{"compound": "Mn3SiO4F2", "space_group": "Pnma", "method": "r2SCAN+U", "largest atomic magnetic moment [Bohr magnetons]": 4.22, "Js [T]": 0.00, "FM stabilisation energy against the most favourable competing order [meV per magnetic atom]": -23}
{"compound": "Mg₂In₂S₅", "space_group": "P3̄m1, No. 164", "method": "DD-RSH-CAM with spin-orbit coupling", "calculated energy gap [eV]": 2.67}
{"compound": "calcium sulfide", "space_group": "F4̄3m, No. 216", "method": "DFT-r2SCAN", "crystallographic density Dx [g/cm3]": 1.93, "decomposition energy (negative if stable) [meV per atom]": 319, "E_coh [eV atom⁻¹]": 4.66, "expt.": "CaS (Fm-3m): cohesive energy 925 kJ/mol (heats of formation); CaS (cubic, Fm-3m): density 2.59 g/cm³ (298 K)"}
{"compound": "Cs₂₄Pr₇YO₂₄", "space_group": "Cm, No. 8", "system": "(010) surface plane", "method": "DFT-r2SCAN", "remark": "perhaps lowered by a distortion", "surface energy γ [J m-2]": 0.25}
{"compound": "NaGdO₂", "space_group": "I4₁/amd, No. 141", "method": "DFT-HSE06", "calculated energy gap [eV]": 5.41}
{"compound": "GeI₂Cl", "space_group": "C2/m, No. 12", "method": "G0W0 with spin-orbit coupling", "calculated energy gap [eV]": 3.88}
{"compound": "beta′-arsenic tritelluride", "system": "start: r²SCAN", "method": "GW (G₀W₀@r2SCAN)", "calculated energy gap [eV]": 0.58, "expt.": "As2Te3 (C2/m): band gap 1.0 eV (298 K)"}
{"compound": "Rb₂AgIn₇", "space_group": "P4̄m2, No. 115", "method": "DFT-r2SCAN", "crystallographic density Dx [g/cm3]": 5.94, "decomposition energy (negative if stable) [meV per atom]": 37, "E_coh [eV atom⁻¹]": 2.30, "N(EF) [per eV per atom]": 0.48}
{"compound": "CaCuAs₂O₇", "space_group": "P2₁/c, No. 14", "method": "DFT-PBEsol", "modulus of rigidity (G) [GPa]": 37, "Young's modulus [GPa]": 95}
{"compound": "Ba₂MnO₃", "space_group": "C2/c, No. 15", "method": "r2SCAN+U", "formation energy per atom [eV atom⁻¹]": -2.60}
{"compound": "Zn2SeO5", "space_group": "C2/c", "method": "DFT-r2SCAN", "magnetic moment per atom [μB/atom]": 0.00}
{"compound": "CoAl₃O₆", "space_group": "R3, No. 146", "method": "DFT-HSE06", "calculated energy gap [eV]": 4.83}
{"compound": "CeCoGa", "space_group": "C2/m, No. 12", "system": "(100) surface plane, spin-unpolarized", "method": "DFT-r2SCAN", "surface energy γ [J m-2]": 1.02}
{"compound": "Ba3Sn2", "space_group": "P43212", "system": "(101) surface", "method": "DFT-r2SCAN", "surface energy γ [J m-2]": 0.57}
{"compound": "Ca₃Mg₇Pt₄", "space_group": "C2/m, No. 12", "method": "DFT-r2SCAN", "formation energy per atom [eV atom⁻¹]": -0.71}
{"compound": "La₄AsTe₃", "space_group": "Cmmm, No. 65", "system": "face: (0 1 0)", "method": "DFT-r2SCAN", "surface energy γ of the (010) face with its energetically favored termination [J m-2]": 0.37, "electron work function ϕ of the (010) facet in its energetically favoured termination [eV]": 2.81}
{"compound": "Rh₅Ge₂Si", "space_group": "Pbam, No. 55", "method": "r2SCAN, from the Fermi surface", "mean free-carrier plasma frequency ωpl [eV]": 2.63}
{"compound": "AgCuHgSnSe₄", "space_group": "I4̄, No. 82", "system": "element: Li", "method": "HSE06+D3", "average binding energy per Li atom in the voids [eV]": 1.60, "average Li intercalation voltage [V]": 1.60, "volumetric strain ΔV/V0 due to filling with Li [%]": 19.4, "calculated band gap after filling with lithium [eV]": 1.40}
{"compound": "sinoite (disilicon dinitride oxide)", "system": "point defect Alᵢ", "method": "r2SCAN, against HSE06's band edges", "donor ionization energy [eV]": 1.81, "EA − EV [eV]": 4.80, "deepest defect level measured from the nearest band edge [eV]": 2.74}
{"compound": "tetragonal BTO", "system": "point defect Cu_{Ti}", "method": "r2SCAN, against HSE06's band edges", "deepest defect level measured from the nearest band edge [eV]": 1.17}
{"compound": "Ba₃In₂O₆", "space_group": "I4/mmm, No. 139", "method": "r2SCAN, averaged at 300 K, over all directions", "mean hole effective mass mh* [mₑ]": 1.00}
{"compound": "Ta2PtBe2", "space_group": "P4/mbm", "system": "(210) surface", "method": "DFT-r2SCAN", "work function φ [eV]": 4.81}
{"compound": "Mn₂Ge₃O₈", "space_group": "C2/m, No. 12", "method": "DFT-HSE06", "formation energy per atom [eV atom⁻¹]": -1.81}
{"compound": "rock-salt tantalum carbide", "space_group": "Fm3̄m, No. 225", "system": "rich: C", "method": "DFT (LDA)", "surface energy of the most stable facet and termination in the C-rich limit [J m-2]": 1.90, "C-rich-limit work function ϕ of the energetically favoured termination of the easiest-to-form face [eV]": 3.95}